DFT results

r²SCAN run on theta-Al₂O₃ (C2/m, monoclinic), pair made of magnesium at the aluminum position and silicon at the aluminum position finished: complex binding energy ((Mg_Al-Si_Al)⁺¹ from Mg_Al⁰ + Si_Al⁺¹, positive if bound) = -0.07 eV, complex binding energy ((Mg_Al-Si_Al)⁰ from Mg_Al⁻¹ + Si_Al⁺¹, positive if bound) = 0.63 eV, complex binding energy ((Mg_Al-Si_Al)⁻² from Mg_Al⁻¹ + Si_Al⁻¹, positive if bound) = -0.04 eV
HSE06 run on HfO2 (Pca21), Mg on Hf's site next to Sr on Hf's site finished: complex binding energy ((Mg_Hf-Sr_Hf)⁻⁴ from Mg_Hf⁻² + Sr_Hf⁻², positive if bound) = -0.56 eV
HSE06 run on Si, pair made of platinum at a substitutional site and a fluorine interstitial defect finished: complex binding energy (Fermi level at the valence band maximum, positive if bound) = 0.38 eV, complex binding energy (Fermi level in the middle of the gap, positive if bound) = 0.82 eV, complex binding energy (Fermi level at the conduction band minimum, positive if bound) = 0.70 eV, complex binding energy (neutral defects, positive if bound) = 1.29 eV
r²SCAN run on β-Ga₂O₃ (C2/m, monoclinic), pair made of hafnium at the gallium position and hafnium at the gallium position finished: complex binding energy ((Hf_Ga-Hf_Ga)⁺² from Hf_Ga⁺¹ + Hf_Ga⁺¹, positive if bound) = -0.30 eV